We ran transition-state theory with Eckart tunneling on ωB97M-V//ωB97X-D3(BJ) on Mo(CH<sub>2</sub>CHCHCH<sub>2</sub>)<sub>2</sub> + SiH<sub>2</sub>Cl<sub>2</sub> → Mo(CH<sub>2</sub>CHCHCH<sub>2</sub>)<sub>2</sub>(SiH<sub>2</sub>Cl)Cl (gas phase, oxidative addition) (remark: this method missed its lab check on rates; in ωB97M-V at 300 °C it's limited by collisions, so only an upper bound; needs a change of spin, so may be far slower; another path, which needs no crossing of spins, may set the rate; overstated, as the saddle lies below the reactants; may be far slower at low pressure) and found that its log10 k<sub>HPL</sub> (singlet pathway, T = 100 °C, k in cm³/molecule/s) is -9.6, its log10 k<sub>HPL</sub> (singlet pathway, T = 200 °C, k in cm³/molecule/s) is -9.5, its log10 k<sub>HPL</sub> (singlet pathway, T = 300 °C, k in cm³/molecule/s) is -9.5 and its log10 k<sub>HPL</sub> (singlet pathway, T = 400 °C, k in cm³/molecule/s) is -9.8.
We ran transition-state theory with Eckart tunneling on PBE0-D3(BJ)//ωB97X-D3(BJ) on the gas-phase protolysis Si(CH3)3(N(CH3)2) + CH3C(O)OH → Si(CH3)2(N(CH3)2)(OC(CH3)(O)) + CH4 (remark: the same calculation in ωB97M-V missed its lab check on rates) and found that its log₁₀ of the rate coefficient in cm³ molecule⁻¹ s⁻¹ at 100 °C in the high-pressure limit is -36.5, its log₁₀ of the rate coefficient in cm³ molecule⁻¹ s⁻¹ at 200 °C in the high-pressure limit is -32.3, its log₁₀ of the rate coefficient in cm³ molecule⁻¹ s⁻¹ at 300 °C in the high-pressure limit is -29.5 and its log₁₀ of the rate coefficient in cm³ molecule⁻¹ s⁻¹ at 400 °C in the high-pressure limit is -27.4.